First-principles data

- Ag8Cd4FeSn3Se12S4 (Cm): r²SCANh net magnetic moment μ 0.12 Bohr magnetons per atom
- MoCoP2 (P63/mmc): r²SCAN net magnetic moment μ 0.00 Bohr magnetons per atom